Calculated properties

crystal	space group	case	functional	result
PrLuO3 perovskite	-	-	r²SCAN	Pr a-axis RMS displacement at 298 K 0.068 angstrom; b-axis RMS displacement of Pr at 298 K 0.083 angstrom; r.m.s. amplitude of thermal vibration of Pr along the c-axis at T = 298 K 0.075 angstrom; Lu a-axis RMS displacement at 298 K 0.062 angstrom; b-axis RMS displacement of Lu at 298 K 0.064 angstrom; r.m.s. amplitude of thermal vibration of Lu along the c-axis at T = 298 K 0.064 angstrom
Ba4NdMn3O12	R-3m	-	r²SCAN+U	total magnetic moment without the 4f contribution 8.31 μB per formula unit; magnetic polarization J with 4f moments omitted 0.34 T; percentage spin polarisation at EF without 4f moments 74
β-NiUO4	-	at T = 600 K	r²SCAN+U	50% quantile of the κL-weighted phonon frequency distribution 72 cm⁻¹; 90% quantile of the κL-weighted phonon frequency distribution 416 cm⁻¹
LaBN2	P-1	-	r²SCAN	centre wavenumber of the strongest Raman band 240 cm⁻¹; percent area of the most intense Raman band 13; absolute Raman efficiency of the dominant peak 140 ×10⁻⁹ per cm per sr; Raman efficiency summed over all modes 1100 ×10⁻⁹ per cm per sr; average ion-clamped dielectric constant 6.25